DFT results

Compound & System & Functional & F-H distance at the transition state (a bond that the reaction forms) [Å] & Ge-H distance at the transition state (a bond that the reaction breaks) [Å] & Si-F distance at the transition state (a bond that the reaction breaks) [Å] & Lower bound on the transition state's imaginary frequency [cm-1] \\
\hline
Si(111)-2×2 with adatoms, otherwise clean & reaction F* + H* → HF(g) (recombinative desorption) at an adatom and the nearest rest atom (Si-F and Ge-H), 1.54 nm² cell & r2SCAN+rVV10 & 1.15 & 1.88 & 2.03 & 695 \\